crystal	symmetry	theory	bulk modulus [GPa]
rhombohedral HoThAsSe	R3m	DFT-r2SCAN	89